Computed values

We ran r2SCAN on an O atom (bonded to 1 In and 2 Ga; 2.57 Å from the defect) at an O vacancy holding one H (charge +1; as H on metal; the missing O was bonded to 2 In and 1 Ga; nearest metals Ga at 1.9 Å, In at 2.3 Å, In at 2.6 Å, Zn at 2.8 Å and In at 3.1 Å) in InGaZnO4 quenched into the amorphous state at 270 K ps⁻¹ (remark: not checked against measurements; a learned potential made the glass; without the cell's charged background, about 0.2 eV higher per unit of positive charge; with the core hole its sign may differ) and found that its initial-state O 1s core-level binding energy shift relative to the O average in the defect-free film is 0.15 eV and its initial-state O 1s core-level binding energy shift relative to the same atom in the defect-free structure is 0.22 eV.
We ran r2SCAN on an O atom (bonded to 4 In; 3.12 Å from the defect) at interstitial H (charge +1; as a hydroxyl; nearest metals Zn at 2.5 Å, Ga at 2.5 Å, In at 2.6 Å, Ga at 2.7 Å and In at 2.8 Å) in a-In–Ga–Zn–O with cation ratio In:Ga:Zn = 2:1:1 (remark: not checked against measurements; a learned potential made the glass; without the cell's charged background, about 0.2 eV higher per unit of positive charge; with the core hole its sign may differ) and found that its initial-state O 1s core-level binding energy shift relative to the O average in the defect-free film is -0.33 eV and its initial-state O 1s core-level binding energy shift relative to the same atom in the defect-free structure is 0.07 eV.
When an O atom (of a hydroxyl; neighbours Zn at 2.02 Å (which has 5 O), Zn at 2.08 Å (4 O), In at 2.41 Å (3 O); H at 0.976 Å; 0.98 Å from the defect) at interstitial H (charge -1; as a hydroxyl; nearest metals Zn at 2.4 Å, Zn at 2.4 Å, In at 2.6 Å, Zn at 2.7 Å and Zn at 2.7 Å) in a-In–Ga–Zn–O with cation ratio In:Ga:Zn = 1:3:6 is calculated with r2SCAN (remark: not checked against measurements; a learned potential made the glass; metals trap two of the electrons, and in HSE06 such forms are almost never as stable as charge +1; without the cell's charged background, about 0.2 eV higher per unit of positive charge; with the core hole its sign may differ), the initial-state O 1s core-level binding energy shift relative to the O average in the defect-free film is 0.69 eV and the initial-state O 1s core-level binding energy shift relative to the same atom in the defect-free structure is 0.45 eV.
We ran r2SCAN on an O atom (bonded to 1 In and 2 Ga; 2.71 Å from the defect) at an O vacancy holding one H (charge -1; as H on metal; the missing O was bonded to 3 In and 1 Ga; nearest metals Ga at 2.3 Å, In at 2.3 Å, In at 2.4 Å, In at 2.5 Å and Zn at 3.1 Å) in a-In–Ga–Zn–O with cation ratio In:Ga:Zn = 1:2:1 (remark: not checked against measurements; a learned potential made the glass; it may ionize in a larger cell; metals trap two of the electrons, and in HSE06 such forms are almost never as stable as charge +1; includes a lasting rearrangement of the glass; without the cell's charged background, about 0.2 eV higher per unit of positive charge; with the core hole its sign may differ) and found that its initial-state O 1s core-level binding energy shift relative to the O average in the defect-free film is 0.34 eV and its initial-state O 1s core-level binding energy shift relative to the same atom in the defect-free structure is -0.11 eV.
When an O atom (of a hydroxyl; neighbours Ga at 1.86 Å (which has 4 O), In at 2.19 Å (6 O); H at 0.992 Å; 0.99 Å from the defect) at an O vacancy holding two H (charge +2; as one H on metal and a hydroxyl; the missing O was bonded to 1 In and 2 Ga; nearest metals Ga at 1.7 Å, Ga at 2.2 Å, In at 2.4 Å, In at 3.2 Å and Ga at 3.4 Å) in amorphous InGaO_x (In/Ga = 3/1) is calculated with r2SCAN (remark: not checked against measurements; a learned potential made the glass; includes a lasting rearrangement of the glass; without the cell's charged background, about 0.2 eV higher per unit of positive charge; with the core hole its sign may differ), the initial-state O 1s core-level binding energy shift relative to the O average in the defect-free film is 0.93 eV and the initial-state O 1s core-level binding energy shift relative to the same atom in the defect-free structure is 0.52 eV.
We ran r2SCAN on an O atom (bonded to 3 In and 1 Ga; 3.00 Å from the defect) at interstitial H (charge +1; as a hydroxyl; nearest metals In at 2.5 Å, In at 2.7 Å, In at 2.7 Å, In at 2.7 Å and Zn at 2.7 Å) in a-In–Ga–Zn–O with cation ratio In:Ga:Zn = 2:2:1 (remark: not checked against measurements; a learned potential made the glass; includes a lasting rearrangement of the glass; without the cell's charged background, about 0.2 eV higher per unit of positive charge; with the core hole its sign may differ) and found that its initial-state O 1s core-level binding energy shift relative to the O average in the defect-free film is -0.14 eV and its initial-state O 1s core-level binding energy shift relative to the same atom in the defect-free structure is -0.34 eV.
We ran r2SCAN on an O atom (bonded to 3 Ga; 2.94 Å from the defect) at an O vacancy (charge 0; the missing O was bonded to 3 Ga; nearest metals Ga at 1.4 Å, Ga at 1.6 Å, Ga at 2.3 Å, Ga at 3.4 Å and Zn at 3.4 Å) in amorphous GaZnO_x (Ga/Zn = 2/1) (remark: not checked against measurements; a learned potential made the glass; with the core hole its sign may differ) and found that its initial-state O 1s core-level binding energy shift relative to the O average in the defect-free film is 0.99 eV and its initial-state O 1s core-level binding energy shift relative to the same atom in the defect-free structure is 0.06 eV.
We ran r2SCAN on an O atom (bonded to 4 In; 3.43 Å from the defect) at an O vacancy holding one H (charge +1; as H on metal; the missing O was bonded to 3 In and 1 Zn; nearest metals Zn at 1.9 Å, In at 2.2 Å, In at 2.6 Å, In at 2.7 Å and Zn at 2.7 Å) in amorphous InZnO_x (In/Zn = 1/1) (remark: not checked against measurements; a learned potential made the glass; without the cell's charged background, about 0.2 eV higher per unit of positive charge; with the core hole its sign may differ) and found that its initial-state O 1s core-level binding energy shift relative to the O average in the defect-free film is 0.09 eV and its initial-state O 1s core-level binding energy shift relative to the same atom in the defect-free structure is 0.16 eV.
When an O atom (bonded to 2 In and 2 Zn; 2.65 Å from the defect) at an O vacancy (charge 0; the missing O was bonded to 1 In, 2 Ga and 1 Zn; nearest metals Ga at 1.5 Å, In at 1.9 Å, Zn at 2.0 Å, Ga at 2.4 Å and In at 3.2 Å) in a-In–Ga–Zn–O with cation ratio In:Ga:Zn = 2:1:3 is calculated with r2SCAN (remark: not checked against measurements; a learned potential made the glass; with the core hole its sign may differ), the initial-state O 1s core-level binding energy shift relative to the O average in the defect-free film is -0.17 eV and the initial-state O 1s core-level binding energy shift relative to the same atom in the defect-free structure is 0.19 eV.
When an O atom (bonded to 3 In and 1 Ga; 2.68 Å from the defect) at an O vacancy holding one H (charge +1; as H on metal; the missing O was bonded to 2 In, 1 Ga and 1 Zn; nearest metals Zn at 1.8 Å, In at 2.0 Å, In at 2.1 Å, Ga at 2.8 Å and Ga at 3.5 Å) in amorphous In-Ga-Zn oxide (In:Ga:Zn = 3:1:2) is calculated with r2SCAN (remark: not checked against measurements; a learned potential made the glass; without the cell's charged background, about 0.2 eV higher per unit of positive charge; with the core hole its sign may differ), the initial-state O 1s core-level binding energy shift relative to the O average in the defect-free film is 0.38 eV and the initial-state O 1s core-level binding energy shift relative to the same atom in the defect-free structure is -0.12 eV.
We ran r2SCAN on an O atom (bonded to 1 In and 3 Zn; 3.19 Å from the defect) at an O vacancy (charge +2; the missing O was bonded to 3 In; nearest metals In at 2.1 Å, In at 2.3 Å, In at 2.9 Å, Zn at 2.9 Å and Zn at 3.1 Å) in amorphous In-Zn oxide (In:Zn = 1:5) (remark: not checked against measurements; a learned potential made the glass; includes a lasting rearrangement of the glass; without the cell's charged background, about 0.2 eV higher per unit of positive charge; with the core hole its sign may differ) and found that its initial-state O 1s core-level binding energy shift relative to the O average in the defect-free film is 0.15 eV and its initial-state O 1s core-level binding energy shift relative to the same atom in the defect-free structure is -0.05 eV.
When an O atom (bonded to 1 In, 1 Ga and 2 Zn; 2.98 Å from the defect) at an O vacancy holding one H (charge +1; as H on metal; the missing O was bonded to 1 In, 1 Ga and 1 Zn; nearest metals Ga at 1.6 Å, Zn at 2.0 Å, In at 2.4 Å, Zn at 3.5 Å and Zn at 3.7 Å) in amorphous In-Ga-Zn oxide (In:Ga:Zn = 2:1:2) is calculated with r2SCAN (remark: not checked against measurements; a learned potential made the glass; without the cell's charged background, about 0.2 eV higher per unit of positive charge; with the core hole its sign may differ), the initial-state O 1s core-level binding energy shift relative to the O average in the defect-free film is 0.96 eV and the initial-state O 1s core-level binding energy shift relative to the same atom in the defect-free structure is 0.12 eV.
We ran r2SCAN on an O atom (bonded to 1 In, 1 Ga and 2 Zn; 3.09 Å from the defect) at an O vacancy (charge +2; the missing O was bonded to 2 In and 2 Zn; nearest metals In at 2.4 Å, Zn at 2.5 Å, Zn at 2.5 Å, In at 2.7 Å and Zn at 3.0 Å) in a-In–Ga–Zn–O with cation ratio In:Ga:Zn = 5:1:3 (remark: not checked against measurements; a learned potential made the glass; without the cell's charged background, about 0.2 eV higher per unit of positive charge; with the core hole its sign may differ) and found that its initial-state O 1s core-level binding energy shift relative to the O average in the defect-free film is 0.50 eV and its initial-state O 1s core-level binding energy shift relative to the same atom in the defect-free structure is 0.33 eV.
We ran r2SCAN on an O atom (bonded to 1 In and 2 Ga; to 3 Ga without the defect; 2.11 Å from the defect) at an O vacancy holding one H (charge +1; as H on metal; the missing O was bonded to 2 In and 1 Ga; nearest metals In at 1.8 Å, In at 2.0 Å, Ga at 2.8 Å, In at 3.6 Å and Ga at 3.7 Å) in amorphous InGaO_x (In/Ga = 1/1) (remark: not checked against measurements; a learned potential made the glass; includes a lasting rearrangement of the glass; without the cell's charged background, about 0.2 eV higher per unit of positive charge; with the core hole its sign may differ) and found that its initial-state O 1s core-level binding energy shift relative to the O average in the defect-free film is -0.30 eV and its initial-state O 1s core-level binding energy shift relative to the same atom in the defect-free structure is -0.45 eV.
When an O vacancy holding one H (charge +1) in a-In–Ga–Zn–O with cation ratio In:Ga:Zn = 1:1:2 is calculated with r2SCAN (remark: not checked against measurements; a learned potential made the glass; without the cell's charged background, about 0.2 eV higher per unit of positive charge; with the core hole its sign may differ; some sites include a lasting rearrangement of the glass), the mean of 17 per-site averages of the initial-state O 1s XPS binding energy shift for oxygen within 4 Å of the defect, with respect to the same atoms in its absence is 0.13 eV, the initial-state chemical shift of the O 1s binding energy (average for neighbouring O atoms up to 4 Å from the defect, relative to their own defect-free values, lower end of the range over 17 sites) is -0.03 eV and the maximum over 17 defect sites of the mean initial-state O 1s core-level binding-energy shift of O atoms within 4 Å of the defect, relative to the same atoms without the defect is 0.29 eV.
We ran r2SCAN on an O atom (bonded to 2 In, 1 Ga and 1 Zn; 2.81 Å from the defect) at an O vacancy holding two H (charge 0; as two H on metals; the missing O was bonded to 2 In and 1 Zn; nearest metals In at 2.0 Å, Zn at 2.3 Å, In at 2.4 Å, Ga at 2.8 Å and Ga at 3.4 Å) in a-In–Ga–Zn–O with cation ratio In:Ga:Zn = 3:2:1 (remark: not checked against measurements; a learned potential made the glass; with the core hole its sign may differ) and found that its initial-state O 1s core-level binding energy shift relative to the O average in the defect-free film is 0.94 eV and its initial-state O 1s core-level binding energy shift relative to the same atom in the defect-free structure is -0.04 eV.